Computed values

Calculations on Ag2AlLi (P4/mmm, tetragonal) (+1% (001) biaxial strain) with MACE-MPA-0 (machine-learned potential) yield an energy relative to the unstrained cell of 0.638 meV/atom and a mean in-plane stress, positive in tension of 0.645 GPa. Calculations on Si2TiV (Pmm2, orthorhombic) with r2SCAN yield a density of 4.642 g/cm³, a mean distance to the nearest neighbour of 2.581 Å, a lattice constant a of 2.799 Å, a lattice constant b of 4.058 Å, a lattice constant c of 4.882 Å and a mean distance from the V site to its 12 nearest neighbours of 2.691 Å. Calculations on GeO6Ti2 (C2, monoclinic) with PBE yield a density of 2.679 g/cm³, a mean distance to the nearest neighbour of 1.784 Å, a lattice constant a of 9.505 Å, a lattice constant b of 5.659 Å, a lattice constant c of 6.094 Å and a β of the conventional cell of 91.47 °. Calculations on Hf2NbO6 (P-3m1, trigonal) with PBE yield a lattice constant a of 3.562 Å, a lattice constant c of 8.794 Å, a density of 9.379 g/cm³, a mean distance to the nearest neighbour of 2.181 Å, a shortest distance from Hf to its first shell of neighbours of 2.186 Å and a longest distance from Hf to its first shell of neighbours of 2.210 Å. Calculations on beta-NaFeO2-type magnesium silicon nitride (+0.5% (010) biaxial strain) with PBE yield a hole mass (harmonic mean over directions) of 1.443 m_e, an energy relative to the unstrained cell of 0.442 meV/atom and a mean in-plane stress, positive in tension of 1.420 GPa. With revPBE, we obtain for HfN5TaTi3 (R3m, rhombohedral) a density of states within about 0.2 eV of the Fermi level of 0.403 states/eV per atom. With rev-vdW-DF2, we obtain for CaSnZnO3 (P4mm) (at 4 GPa) a lattice constant a of 3.911 Å, a lattice constant c of 11.14 Å, a density of 5.307 g/cm³, a mean distance to the nearest neighbour of 2.121 Å, a shortest distance from Ca to its first shell of neighbours of 2.266 Å and a longest distance from Ca to its first shell of neighbours of 2.271 Å. Calculations on CdIr4 (R-3m, rhombohedral) (+1.5% (0001) biaxial strain) with PET-OMat-S (machine-learned potential) yield a volume of 15.7 Å³ per atom. With PBE, we obtain for Nd8CoGa3 (P63mc) an energy of formation of -0.33 eV per atom. Calculations on CdGeH2O4 (Pm, monoclinic) ((001) biaxial strain, ε∥ = -3%, ε⊥ = 0) with PBE+D3(BJ) yield a mean electron mass of 0.29 electron masses. With r2SCAN, we obtain for elpasolite CLLC (remark: without LO-TO splitting) a top optical phonon of 275 cm⁻¹. With PBE+D3(BJ), we obtain for Mo3S5Se3Ta (Pm, monoclinic) (+1.5% uniaxial strain parallel to [001]) a volume of 18.8 Å³ per atom. Calculations on O6ReW (P4/mmm, tetragonal) (+1.5% (001) biaxial strain) with PBE yield a volume of 14.1 Å³ per atom. Calculations on MoW (Cmmm, orthorhombic) with PBE yield a longest distance from W to its first shell of neighbours of 2.746 Å. Calculations on SnSi2Ge3 (C2221) with HSE06 yield a calculated band gap of 0.97 eV. With HSE06@PBE, we obtain for H4MgO4Zn (P2/m, monoclinic) (+2.4% (100) biaxial strain) a calculated band gap of 4.86 eV. Calculations on tetragonal strontium titanate (I4/mcm, tetragonal) with LDA (remark: doubtful) yield a hole mass (harmonic mean over directions) of 1.425 m_e. Calculations on a sheet of CuO with PBEsol yield a lattice constant a of 3.829 Å, a mean distance to the nearest neighbour of 1.932 Å, a height between the outermost atoms of 0.512 Å, a shortest distance from Cu to its first shell of neighbours of 1.932 Å and a longest distance from Cu to its first shell of neighbours of 1.932 Å. Calculations on YCoAgB2 (I-4m2) with PBEsol yield a net moment of 0.10 μB per atom. With PBEsol, we obtain for AlGaN2 (R3m, rhombohedral) a lattice constant a of 3.138 Å, a lattice constant c of 15.37 Å, a density of 4.741 g/cm³, a mean distance to the nearest neighbour of 1.905 Å, a shortest distance from Ga to its first shell of neighbours of 1.935 Å and a longest distance from Ga to its first shell of neighbours of 1.957 Å. Calculations on LaLi (Pm-3m, cubic) with r2SCAN+rVV10 yield a density of states within about 0.2 eV of the Fermi level of 1.505 states/eV per atom and a mean Fermi velocity of 3.552 10⁵ m/s. With LDA, we obtain for NdZnSbO (P4/nmm) a volume of 19.1 Å³ per atom. Calculations on CdSSe2Zn2 (P3m1, trigonal) (at p = 0.5 GPa) with PBEsol yield a change in volume of -0.751 %. Calculations on C2Hf2N3Ti3 (R3m, rhombohedral) (-2.4% (0001) biaxial strain) with PBE yield a strain normal to the (0001) plane of 1.416 %.